{"compound": "LaMg6Sn6", "space_group": "Immm", "method": "r2SCAN", "absorption cross section per particle volume (C_abs/V) for a small sphere immersed in water, 400 to 700 nm [μm²/μm³]": 11, "absorption cross section per particle volume (C_abs/V) for a small sphere immersed in water, 700 to 1350 nm [μm²/μm³]": 3.6}
{"compound": "CsInSe2", "space_group": "C2/c", "method": "r2SCAN+rVV10", "elastic constant C11 [GPa]": 33.3, "elastic constant C12 [GPa]": 18.2, "elastic constant C13 [GPa]": 18.0, "elastic constant C22 [GPa]": 33.2, "elastic constant C23 [GPa]": 17.9, "elastic constant C33 [GPa]": 42.7}
{"compound": "C4H16N10O6Se", "space_group": "P-1", "method": "r2SCAN+rVV10", "average partial charge on carbon by Bader partitioning [e]": 1.73, "average partial charge on hydrogen by Bader partitioning [e]": 0.55, "average partial charge on oxygen by Bader partitioning [e]": -1.18, "average partial charge on nitrogen by Bader partitioning [e]": -1.16, "average partial charge on selenium by Bader partitioning [e]": 2.96}
{"compound": "La3VN5", "space_group": "I4/mcm", "method": "r2SCAN", "net spin moment [μ_B/atom]": 0.1}
{"compound": "SmBi3S6", "space_group": "P2_1/m", "method": "r2SCAN+rVV10 shifted to the HSE06 gap", "remark": "4f levels left out", "theoretical absorption edge offset above E_g [eV]": 0.30, "absorption threshold for vertical transitions at α = 10 μm⁻¹ [eV]": 2.70, "α_dir(589 nm) [per μm]": 0.38, "maximum theoretical PV efficiency for a 0.5-micrometer-thick absorber (direct absorption only) [%]": 16.1}
{"compound": "Y3Au2Al7", "space_group": "Cmmm", "method": "r2SCAN", "average partial charge on yttrium by Bader partitioning [e]": 1.56, "average partial charge on gold by Bader partitioning [e]": -3.51}
{"compound": "BaCoOS", "space_group": "Cmcm", "method": "r2SCAN shifted to the HSE06 gap", "long-wavelength refractive index": 2.22, "high-frequency dielectric constant ε_∞": 4.92, "real part of the complex refractive index at 589 nm": 2.32, "static electronic birefringence": 0.106, "birefringence Δn at 589 nm": 0.127, "Abbe value": 14}
{"compound": "Y3Mg3CuSn2", "space_group": "P-62m", "method": "r2SCAN", "absorption cross section per particle volume (C_abs/V) for a small sphere immersed in water, 400 to 700 nm [μm²/μm³]": 17, "absorption cross section per particle volume (C_abs/V) for a small sphere immersed in water, 700 to 1350 nm [μm²/μm³]": 4.7}
{"compound": "SrLaAuS3", "space_group": "Cmcm", "method": "r2SCAN", "formation energy relative to the convex hull [meV atom⁻¹]": 77, "E_coh [eV per atom]": 4.83, "ρ [g cm⁻³]": 5.82, "SOC-corrected formation energy [eV per atom]": -1.825}
{"compound": "AgGa5S8", "space_group": "P-42m", "method": "GW (G₀W₀@r2SCAN)", "theoretical minimum direct band gap [eV]": 2.95, "Z_VBM": 0.77, "renormalisation factor Z at the conduction-band minimum": 0.80, "theoretical band gap in the presence of spin-orbit coupling [eV]": 2.70, "theoretical smallest same-k valence-to-conduction gap with SOC [eV]": 2.94}
{"compound": "Sc3Fe2Si3", "space_group": "Cmcm", "method": "r2SCAN+SOC", "magneto-crystalline anisotropy energy density K_MCA [MJ/m³]": 0.16, "anisotropy energy E_ani [meV per magnetic atom]": 0.063}
{"compound": "RuRh5Al6", "space_group": "Immm", "method": "r2SCAN", "mean imaginary part of the interband dielectric function from 800 to 2500 nm": 20}